Calculated properties

At the PBEsol+U+V (U and V by linear response) level, calcite-type FeBO₃ (element: Fe) shows a highest PBEsol+U+V on-site magnetic moment of 3.99 Bohr magnetons. According to PBEsol+U+V (U and V by linear response), PbFe₂O₄ (Ama2) (element: Fe) has a highest PBEsol+U+V on-site magnetic moment of 3.61 Bohr magnetons.